compound; space group; theory; result
InRb3Br6; P21/c, no. 14; r2SCAN+rVV10; "per-atom electron population of the occupied Rb(4p) states 6.0; occupied Rb 4p band centre relative to the VBM -8.94 eV; per-atom electron population of the occupied In(5s) states 0.9; occupied In 5s band centre relative to the VBM -5.21 eV; per-atom electron population of the occupied In(5p) states 1.5; per-atom electron population of the occupied Br(4p) states 5.6"
CuNi3Ca2Sb4; P-4m2, no. 115; r2SCAN; "per-atom electron population of the occupied Ni(3d) states 9.0; band center ε_3d − E_F of occupied Ni states -1.88 eV; per-atom electron population of the occupied Cu(3d) states 9.8; band center ε_3d − E_F of occupied Cu states -3.29 eV; per-atom electron population of the occupied Sb(5s) states 1.7; band center ε_5s − E_F of occupied Sb states -9.92 eV"
Zn6CuPd; C2/m, no. 12; r2SCAN; "per-atom electron population of the occupied Pd(4d) states 9.6; band center ε_4d − E_F of occupied Pd states -3.35 eV; per-atom electron population of the occupied Cu(3d) states 9.8; band center ε_3d − E_F of occupied Cu states -3.30 eV; per-atom electron population of the occupied Zn(3d) states 10; band center ε_3d − E_F of occupied Zn states -7.74 eV"
PuCaLi2Cl8; P-1, no. 2; r2SCAN+U; "per-atom electron population of the occupied Pu(6d) states 2.2; per-atom electron population of the occupied Pu(5f) states 4.8; occupied Pu 5f band centre relative to the VBM -1.56 eV; per-atom electron population of the occupied Cl(3p) states 5.5; occupied Cl 3p band centre relative to the VBM -1.25 eV"
SrAl; R-3m; r2SCAN+rVV10; "per-atom electron population of the occupied Al(3p) states 2.8; band center ε_3p − E_F of occupied Al states -1.94 eV"
Cs2YPaSe4; P2/m; r2SCAN+rVV10; "per-atom electron population of the occupied Cs(5p) states 6.0; band center ε_5p − E_F of occupied Cs states -10.45 eV; per-atom electron population of the occupied Y(4d) states 1.8; per-atom electron population of the occupied Pa(6d) states 2.4; per-atom electron population of the occupied Pa(5f) states 1.9; band center ε_5f − E_F of occupied Pa states -0.88 eV"
SnAu6Ag; P-6m2, no. 187; r2SCAN; "per-atom electron population of the occupied Ag(4d) states 9.9; band center ε_4d − E_F of occupied Ag states -4.62 eV; per-atom electron population of the occupied Au(5d) states 9.7; band center ε_5d − E_F of occupied Au states -4.54 eV; per-atom electron population of the occupied Sn(5s) states 1.7; band center ε_5s − E_F of occupied Sn states -7.57 eV"
AuCsPo; Pmma, no. 51; r2SCAN+rVV10; "per-atom electron population of the occupied Cs(5p) states 6.0; occupied Cs 5p band centre relative to the VBM -8.96 eV; per-atom electron population of the occupied Au(5d) states 9.7; occupied Au 5d band centre relative to the VBM -3.66 eV; per-atom electron population of the occupied Po(6p) states 4.7; occupied Po 6p band centre relative to the VBM -1.84 eV"